{"formula": "Cu2ZrS3", "sg": "P21/m", "xc": "r2SCAN+rVV10", "hole eff. mass (b direction) [m_0]": 0.43, "effective hole mass along a direction tilted 19° from the normal to the a–b plane [m_0]": 7.8, "valence-band hole effective mass at an angle of 19° to a [m_0]": 27}
{"formula": "FrNiCoF6", "sg": "Imma", "xc": "r2SCAN+U", "hole eff. mass (b direction) [m_0]": 1.1, "hole effective mass along the a axis [m_0]": 6.1, "hole effective mass along the c axis [m_0]": 8.1}
{"formula": "Na2FeCl4", "sg": "Pbam, orthorhombic", "xc": "r2SCAN+U", "hole effective mass along the c axis [m_0]": 6.9, "hole effective mass along the a axis [m_0]": 46}
{"formula": "Rb2PrSmSe4", "sg": "P2/m, monoclinic", "xc": "r2SCAN+rVV10", "hole effective mass along the a axis [m_0]": 0.54, "hole eff. mass (b direction) [m_0]": 0.55, "out-of-plane hole effective mass (⊥ ab) [m_0]": 3.0}
{"formula": "Sr3Mo2N6", "sg": "Imm2", "xc": "DFT-r2SCAN", "hole effective mass along the c axis [m_0]": 0.96, "hole effective mass along the a axis [m_0]": 2.0, "hole eff. mass (b direction) [m_0]": 37}
{"formula": "BaSrMgSe3", "sg": "Pnma, orthorhombic", "xc": "r2SCAN+rVV10", "hole effective mass along the c axis [m_0]": 0.63, "hole effective mass along the a axis [m_0]": 1.4, "hole eff. mass (b direction) [m_0]": 2.2}
{"formula": "BaCrWO6", "sg": "C2, monoclinic", "xc": "r2SCAN+U", "valence-band hole effective mass at an angle of 15° to a [m_0]": 4.1, "hole eff. mass (b direction) [m_0]": 4.6, "effective hole mass along a direction tilted 15° from the normal to the a–b plane [m_0]": 13}
{"formula": "Bi3SBr7", "sg": "P3m1, trigonal", "xc": "r2SCAN+rVV10", "in-plane (ab) hole effective mass [m_0]": 2.5, "hole effective mass along the c axis [m_0]": 6.3}
{"formula": "SrMg3(P2O7)2", "sg": "P21/c, monoclinic", "xc": "DFT-r2SCAN", "effective hole mass along a direction tilted 2° from the normal to the a–b plane [m_0]": 7.0, "hole eff. mass (b direction) [m_0]": 10, "valence-band hole effective mass at an angle of 2° to a [m_0]": 17}
{"formula": "LiSb2F7", "sg": "Pnma", "xc": "r2SCAN+rVV10", "hole eff. mass (b direction) [m_0]": 1.1, "hole effective mass along the c axis [m_0]": 7.4, "hole effective mass along the a axis [m_0]": 7.7}
{"formula": "Na4GeO4", "sg": "P-1, triclinic", "xc": "DFT-r2SCAN", "mh* at 16° from [11−1] [m_0]": 12, "mh* at 4° from [101] [m_0]": 18, "mh* at 29° from [1−10] [m_0]": 27}
{"formula": "NaNb13O33", "sg": "C2/m, monoclinic", "xc": "DFT-r2SCAN", "hole eff. mass (b direction) [m_0]": 2.5}
{"formula": "C8H8Cl3N3O4S2", "sg": "P-1, triclinic", "xc": "r2SCAN+rVV10", "mh* at 23° from [1−10] [m_0]": 10, "effective hole mass along a direction tilted 19° from the normal to the a–b plane [m_0]": 26}
{"formula": "NaCoScCl6", "sg": "P-31c, trigonal", "xc": "r2SCAN+U", "in-plane (ab) hole effective mass [m_0]": 5.3, "hole effective mass along the c axis [m_0]": 22}
{"formula": "Se2F", "sg": "P1, triclinic", "xc": "r2SCAN+rVV10", "mh* at 33° from [111] [m_0]": 0.31, "mh* at 11° from [1−1−1] [m_0]": 1.0, "mh* at 23° from [110] [m_0]": 3.2}
{"formula": "Cm(IO3)3", "sg": "P21/c, monoclinic", "xc": "DFT-r2SCAN", "hole effective mass along the a axis [m_0]": 11, "hole eff. mass (b direction) [m_0]": 46, "out-of-plane hole effective mass (⊥ ab) [m_0]": 49}